First-principles data

Sc3SiC (space group Pm-3m, #221), Ge-on-Si substitution, 1 in 8 by HSE06 => substitution energy -0.34 eV
Al2Ga2Sr3 (space group C2/m, #12), Zn-on-Al substitution, 1 in 8 by HSE06 => substitution energy 0.27 eV
tetragonal SrTiO3 (space group I4/mcm), Bi substituting for Sr, 1 in 8 by r2SCAN => substitution energy 6.20 eV
Rh2Mg2Sr (space group I4/mmm, #139), Li-on-Mg substitution, 1 in 10 by PBEsol => substitution energy 0.99 eV
BaAu2Sn (space group R-3m), Cu substituting for Au, 1 in 16 by r2SCAN => substitution energy 0.66 eV
M-yttrium niobate, Lu-on-Y substitution, 1 in 4 by PET-OMat-S (machine-learned potential) => substitution energy -0.05 eV
Tl2CaO4 (space group Cmcm, #63), Pb-on-Tl substitution, 1 in 12 by optB86b-vdW (remark: doubtful: it includes the strain energy of another functional's geometry) => substitution energy -0.70 eV
Rh4FeZrMg2 (space group P4/mmm, #123), Cu-on-Mg substitution (site 1 of 2), 1 in 8 by PET-OMat-S (machine-learned potential) => substitution energy 1.12 eV
Sn5Ge7 (space group P3), P substituting for Ge (next to 1 Ge and 3 Sn), 1 in 21 by PBEsol (remark: doubtful) => substitution energy 0.04 eV
Ti3Sb (space group Pm-3n, #223), Sn-on-Sb substitution, 1 in 8 by LDA (remark: doubtful: it includes the strain energy of another functional's geometry) => substitution energy 0.41 eV
CuBC4N4 (space group P-43m), Bi substituting for C, 1 in 16 by r2SCAN (remark: doubtful) => substitution energy 4.10 eV
hafnium oxide (space group P42/nmc, #137), Ce-on-Hf substitution, 1 in 8 by PBEsol (remark: doubtful: two programs disagree under PBEsol) => substitution energy 0.72 eV
InCu3BaS4 (space group Ama2, #40), Zn-on-In substitution, 1 in 4 by AM05 (remark: doubtful: it includes the strain energy of another functional's geometry) => substitution energy 0.02 eV
Y166 (space group P6/mmm, #191), Ti-on-Mn substitution, 1 in 18 by r2SCAN+rVV10 (remark: doubtful: it includes the strain energy of another functional's geometry) => substitution energy -0.71 eV
disilicon carbide (space group I41/amd, #141), N-on-C substitution, 1 in 10 by LDA+SOC => substitution energy -0.33 eV
Ta (space group P63/mmc), Zr substituting for Ta (16-fold site), 1 in 36 by PBEsol => substitution energy -0.02 eV
D019 SnNi3, Fe-on-Sn substitution, 1 in 6 by r2SCAN => substitution energy 0.75 eV
Mg2BaLi2Si2 (space group R-3m, #166), Au-on-Li substitution, 1 in 14 by BEEF-vdW (remark: doubtful: it includes the strain energy of another functional's geometry) => substitution energy -0.33 eV
Sn3As2Se6 (space group P-3, #147), Pb-on-Sn substitution (6-fold site), 1 in 9 by MACE-MPA-0 (machine-learned potential) => substitution energy -0.32 eV
MgCu4Zn3 (space group P4/mmm), Ga substituting for Zn (site 3 of 3), 1 in 12 by MACE-MPA-0 (machine-learned potential) => substitution energy -0.05 eV
wurtzite magnesium selenide (space group P63mc, #186), Sb-on-Se substitution, 1 in 24 by PET-OMat-S (machine-learned potential) => substitution energy 2.99 eV
Al2Ag2La (space group Cmme, #67), Au-on-Ag substitution (4-fold site), 1 in 12 by HSE06 => substitution energy -0.99 eV
Pd7MgTe2 (space group Fmmm, #69), I-on-Te substitution, 1 in 6 by SevenNet-0 (machine-learned potential) => substitution energy 1.33 eV
HfBa2Se4 (space group P21/m, #11), Lu-on-Hf substitution, 1 in 4 by PBEsol (remark: doubtful) => substitution energy 0.66 eV
Cr3Si-type RhNb3, Ni-on-Rh substitution, 1 in 8 by PET-OMat-S (machine-learned potential) => substitution energy 0.93 eV
SnHfS2Se2 (space group C2, #5), Cl-on-S substitution (3-fold site), 1 in 8 by SevenNet-l3i5 (machine-learned potential) => substitution energy -0.97 eV
hafnium triselenide (space group P21/m, #11), La-on-Hf substitution, 1 in 8 by optB88-vdW (remark: doubtful: it includes the strain energy of another functional's geometry) => substitution energy -0.09 eV
V2WNbS8 (space group Imm2, #44), P-on-S substitution (site 2 of 4), 1 in 16 by HSE06+D3(BJ) => substitution energy 1.70 eV
Cr2W (space group Fd-3m, #227), Ti-on-Cr substitution, 1 in 16 by SevenNet-0 (machine-learned potential) => substitution energy -0.24 eV
PdIrLaSb2 (space group Cmme, #67), P-on-Sb substitution (4-fold site), 1 in 12 by PBEsol => substitution energy -0.68 eV
Mo3WSe5Te3 (space group Pm, #6), Bi-on-Te substitution (site 2 of 3), 1 in 6 by rev-vdW-DF2 (remark: doubtful: it includes the strain energy of another functional's geometry) => substitution energy 1.33 eV
SiSb4Te7 (space group P-3m1, #164), P-on-Si substitution, 1 in 4 by LDA (remark: doubtful: it includes the strain energy of another functional's geometry) => substitution energy 0.73 eV